formula & system & method & remark & result \\
\hline
cyclic CCHCH₂CHCCHCH₂CH adsorbed on the Pt(111) surface & - & rev-vdW-DF2 & this method missed its lab check & energy of formation from CH₄(g) and H₂(g) 7.19 eV \\
α-cristobalite SiO2(101) with 4.9 OCH3 per nm² & etch step (*O)3Si(OCH3) + HF(g) + NH3(g) → (*O)3SiF + CH3OH(g) + NH3(g) (HF replacing OCH3, with NH3 as the proton's relay), 1.63 nm² cell & HSE06-D3(BJ)//r2SCAN+rVV10 with a ωB97M-V cluster correction & not checked against measurements & E_coads (both molecules before reaction, negative when bound) -0.98 eV; reaction energy from separated reactants to separated products -0.23 eV; E(adsorbed products) − E(separated reactants) -0.98 eV; combined desorption energy of the two volatile products 0.74 eV \\
dissociation of adsorbed HI into adsorbed H and I on Ru(0001) with 2.9 preadsorbed PF₃ per nm² & periodic surface cell of 1.02 square nanometres & optB88-vdW//rev-vdW-DF2 & the same calculation in rev-vdW-DF2 missed its lab check on clean surfaces' barriers; any barrier to entering the layer is left out; the saddle is mainly another motion than the bond's breaking & transition-state energy relative to the gas-phase reactant -0.95 eV \\
the reaction Si3H8* → SiH3SiH2* + SiH3* on Co/Si-terminated CoSi(100) precovered with 8.5 Cl per nm² & 1.17 nm² cell & RPBE//rev-vdW-DF2 & the surface itself rearranges; it may split as it lands; no saddle, and the path may rise further; the reactant is unbound in this method, so this means little; the top lies below the separated reactants or products & energy barrier of the proposed pathway from the adsorbed reactant 2.81 eV \\
magnesium and silicon co-doped GaN, hexagonal BN-like polymorph with planarity enforced, 8.33% and 8.33% of cation sites respectively & in-plane lattice fixed to that of wurtzite (0001) at 0% biaxial strain, one Ga₄₀Mg₄Si₄N₄₈ special quasirandom structure & DFT (PBEsol) & not checked against measurements & relative energy (wurtzite film = 0) 515.6 meV per formula unit \\
reaction Mo(PhMe)2* → Mo(PhMe)* + PhMe* on Mo(110) precovered with 1.1 PhMe per nm² & periodic surface cell of 1.75 square nanometres & harmonic transition-state theory on optB88-vdW//rev-vdW-DF2 & the same calculation in rev-vdW-DF2 missed its lab check on clean surfaces' barriers; the barrier may be far too high, as the path may not begin at the reactant's lowest pose; the path may rise further; any barrier to entering the layer is left out; only an estimate, as no saddle converged; may be too fast, as any rise to the separated fragments isn't counted & decadic logarithm of the reactive sticking coefficient at 300 °C in the absence of blocking by the layer 0.0 \\
amorphous indium zinc oxide with an atomic In:Zn ratio of 2:1 & H atom (neighbours Zn at 1.62 Å (which has 3 O), Zn at 1.72 Å (3 O); nearest O at 2.60 and 2.77 Å) at an O vacancy holding one H (charge +1; as H on metal; the missing O was bonded to 2 In and 2 Zn; nearest metals Zn at 1.8 Å, Zn at 2.0 Å, In at 2.1 Å, In at 3.0 Å and In at 3.7 Å) & HSE06 on r2SCAN geometries & such values missed their lab check, which had only other elements; a learned potential made the glass; includes a lasting rearrangement of the glass & nuclear quadrupole coupling constant C_Q of ²H 0.055 MHz; asymmetry parameter η of the electric field gradient tensor 0.59 \\
single Sb adatom on clean TiC(100) & - & transition-state theory on rev-vdW-DF2 with r2SCAN+rVV10's prefactor & the same calculation in r2SCAN+rVV10 missed its lab check on barriers & surface-diffusion hop rate per path, lowest-barrier direction, 25 °C 1.7e+09 s⁻¹; surface-diffusion hop rate per path, lowest-barrier direction, 100 °C 7.5e+09 s⁻¹; surface-diffusion hop rate per path, lowest-barrier direction, 250 °C 4.1e+10 s⁻¹; surface-diffusion hop rate per path, lowest-barrier direction, 400 °C 1.1e+11 s⁻¹ \\